First-principles data

We ran rev-vdW-DF2 on an ordered monolayer of the thiol C10H5F17S (R-SH → RS* + ½ H2, R = 1H,1H,2H,2H-perfluorodecyl) on bare ZrN(100) surface (grafting density 3.18 molecules/nm², 2 per simulation cell) and found that its N_gauche in the tails is 0 per cell, its average number of molecule–surface bonds is 2 per molecule and its mean d(S_mol–Zr_surf) is 2.74 Å. When substitutional Al on the Si site near the interface of SiO2 on the polar faces of Al0.25Ga0.75N (1.7 Å on the a-SiO2 side of interface 1, Al0.25Ga0.75N(0001) metal face, site bonded to 4 O atoms) is calculated with DFT (r2SCAN) (remark: one site in one model; the same calculation in HSE06 missed its lab check), the Fermi level position above the Al0.25Ga0.75N VBM where the stable charge state changes between 0 and -1 is 0.48 eV. We ran rev-vdW-DF2 on the reaction AlH(CH3)2* → Al(CH3)2* + H* on Al-terminated RuAl(100) precovered with 16.7 O per nm² (1.07 nm² cell) (remark: this method missed its lab check on clean surfaces' barriers; the layer has a lower arrangement that the search missed; the surface itself rearranges; the layer rearranges into a lower form than its reference; only an estimate, as no saddle converged; it binds differently on the clean surface) and found that its change in transition-state energy from the clean surface, with both energies relative to the gas is -1.11 eV. We ran DFT (r2SCAN) on Mg on Hf's site next to interstitial Cu in monoclinic HfO2 in P21/c (charge -3) (remark: such values missed their lab check) and found that its O 1s initial-state CLS (binding-energy scale, perfect-crystal reference) of one atom at a distance of 1.6 Å from the defect centre is -0.92 eV, its O 1s initial-state CLS (binding-energy scale, perfect-crystal reference) of one atom at a distance of 1.7 Å from the defect centre is -0.53 eV, its O 1s initial-state CLS (binding-energy scale, perfect-crystal reference) of one atom at a distance of 2.4 Å from the defect centre is -1.00 eV, its O 1s initial-state CLS (binding-energy scale, perfect-crystal reference) of one atom at a distance of 2.5 Å from the defect centre is -0.94 eV, its O 1s initial-state CLS (binding-energy scale, perfect-crystal reference) of one atom at a distance of 2.9 Å from the defect centre is -0.99 eV and its initial-state O 1s core-level binding-energy shift relative to the perfect crystal (single atom 3.1 Å from the defect center, lower value of the 2 inequivalent sites at that distance) is -0.80 eV. When one Ni interstitial in organosilicate glass (SiCOH) with one CH3 per Si (energetically preferred site of each cell, arithmetic mean over cells) is calculated with HSE06 on r2SCAN geometries (remark: not checked against measurements; the glass is a bond-switching model), the (2+/+) double donor level above the valence band is 1.26 eV, the (+/0) donor level above the valence band is 4.30 eV and the (0/-) acceptor level above the valence band is 5.23 eV. We ran DFT (r2SCAN) on a vacant Si site near the interface between a SiO2 overlayer and Si0.75Ge0.25(110) constrained to the in-plane lattice of Si (depth in Si0.75Ge0.25 = 8.5 Å relative to interface 2, first-shell neighbours 1×Ge, 3×Si) (remark: one site in one model; shallow levels aren't counted; a nearby site is lower; a lower state of another sort isn't counted) and found that its charge state with minimum formation energy at the Si0.75Ge0.25 VBM is 0.00 e and its lowest-energy charge state with the Fermi level at the Si0.75Ge0.25 CBM is -1 e. When ZnO (zinc(II) oxide) in P6_3mc (wurtzite, [2-1-10] tension at a fixed hydrostatic pressure of 4 GPa, other stress components relaxed, stress and strain relative to the hydrostatic state) is calculated with DFT (r2SCAN), the transverse strain along [0001] at 15% tensile strain is -5.9 %, the transverse strain along [0001] at 15.4% tensile strain is -6.1 %, the transverse strain along [0001] at 15.8% tensile strain is -6.3 % and the transverse strain along [0001] at 17.5% tensile strain is -7.7 %. When MeOH adsorbed on bare 4H-SiC(11-20) (coverage 0.93 per nm², reacted: split into CH3O (on Si) and H (on C), 1 O-H bond opened) is calculated with r2SCAN+rVV10 (remark: this method missed its lab check; other products may be lower), the reactive chemisorption energy, gas-phase reference (negative = exothermic) is -3.48 eV. We ran DFT (r2SCAN) on an O atom (neighbours Ga at 1.84 Å (which has 3 O), Ga at 1.86 Å (4 O), Zn at 2.04 Å (5 O); 3.13 Å from the defect) at an O vacancy holding one H (charge 0; as H on metal; the missing O was bonded to 3 Ga; nearest metals Ga at 1.5 Å, Ga at 2.9 Å, Ga at 3.1 Å, Ga at 3.2 Å and Ga at 3.3 Å) in amorphous ternary oxide containing gallium and zinc in a mole ratio of 5 to 1 (remark: not checked against measurements; a learned potential made the glass; this form is never the stable one in HSE06) and found that its ¹⁷O Fermi contact term is -57.1 MHz, its smallest-magnitude principal value of the ¹⁷O hyperfine tensor is -43.0 MHz, its ¹⁷O HFC tensor principal value of intermediate magnitude is -43.3 MHz and its largest-magnitude principal value of the ¹⁷O hyperfine tensor is -85.0 MHz. When the reaction Ti(N(CH3)2)3(Cp)* → Ti(N(CH3)2)2(Cp)* + N(CH3)2* on Si-terminated C54-TiSi2(111) precovered with 7.7 CH3 per nm² (cell cross-section 1.82 nm^2) is calculated with RPBE//rev-vdW-DF2 (remark: the surface itself rearranges; an adsorbed state may be short-lived; the barrier may be too high, as the path starts above the reactants' lowest state; the layer rearranges into a higher form than its reference, and a lower one may exist; the reactant is unbound in this method, so this means little), the reaction barrier measured from the adsorbed reactant is 3.32 eV. We ran PBEsol on r2SCAN+rVV10 geometries on a polar Pca2_1 Hf0.5Zr0.5O2(001) slab between two RuAl(110) electrodes held at the same potential (8 cation planes thick, ordered alloy, CsCl-type RuAl strained to fit the film, abrupt single-domain model, polarization counted from cubic fluorite, with 1/2 O removed and 1/2 F added for each outermost cation at its top interface, at the top electrode) (remark: the same calculation in r2SCAN+rVV10 missed its lab check; includes any change in the interface's bonding) and found that its change in electron barrier height on polarisation reversal (pointing away from the electrode minus towards it) is -0.67 eV. We ran HSE06 on r2SCAN geometries on a Ga atom (bonded to 4 O; 3.53 Å from the defect) at an O vacancy (charge 0; the missing O was bonded to 2 In and 1 Ga; nearest metals In at 1.6 Å, Ga at 1.6 Å, In at 2.3 Å, In at 3.2 Å and Ga at 3.5 Å) in amorphous ternary oxide containing indium and gallium in a mole ratio of 3 to 1 (remark: such values missed their lab check; a learned potential made the glass; the sign means little, as η is near 1) and found that its ⁷¹Ga QCC (C_Q) is 10.8 MHz. We ran optB88-vdW//rev-vdW-DF2 on the reaction Ir(CH2CH)(acac)* → Ir(acac)* + CH2CH* on Ir(100) (acac: acetylacetonate) (remark: this method puts whole depositions too far uphill) and found that its surface reaction energy ΔE, each adsorbate in its own cell is -0.19 eV. We ran RPBE + harmonic transition-state theory on rescaled r2SCAN geometries and vibrations on interstitial N (N_i) diffusion in HfB2 (hafnium diboride) in P6/mmm (1 bar N2 atmosphere, fastest transport direction, lying in the (001) plane, ideal dilute solution assumed, compound formation excluded) (remark: not checked against measurements; a lower path may have been missed) and found that its log₁₀[Φ/(atoms m⁻¹ s⁻¹)] at 100 °C is -52.0, its log₁₀[Φ/(atoms m⁻¹ s⁻¹)] at 400 °C is -21.0 and its log₁₀[Φ/(atoms m⁻¹ s⁻¹)] at 800 °C is -6.6. When the gas-phase abstraction Rh(Me-amd)(CO)2 + O → Rh(CH3NC(CH3)NCH2)(CO)2 + OH (Me-amd: N,N'-dimethylacetamidinate) is calculated with r2SCAN-D4//ωB97X-D3(BJ) (remark: the same calculation in ωB97M-V missed its lab check on activation energies; the saddle lies below the separated products), the activation enthalpy at 298 K relative to the separated reactants on the triplet surface is -104.6 kJ mol⁻¹. We ran DD-PBE0 on HSE06 geometries on vanadium replacing Ga in InGaZnO4 (indium gallium zinc oxide) in P2/m (Ga and Zn ordered in rows, charge 0, spin 1, about Cs symmetry, nucleus: V with 5 O at 1.89 to 2.14 Å, part of the defect and with the most spin) (remark: transition-metal guests' couplings missed their lab check; the orbital term is left out, and may be large) and found that its A_iso(⁵¹V) is -123 MHz and its vanadium-51 axial hyperfine parameter b (with A∥ = a + 2b) is 34.3 MHz.